| crystal | case | method | remark | stable charge across the gap of Si [e] |
|---|---|---|---|---|
| Si dangling bond (backed by two O and one Si) with added Cl near the interface of SiO2 on Si(111) | 1.4 Å into the amorphous SiO2 from interface 1 | r²SCAN | one site in one model; shallow levels aren't counted; a lower structure may be missing | 0.00 |